- CuCo2Al3 (space group P4/mmm, No. 123): MS-B86bl density of states within about 0.2 eV of the Fermi level 0.371 states/eV per atom
- Pb2Se3 (space group R-3m): LDA density of states within about 0.2 eV of the Fermi level 0.489 states/eV per atom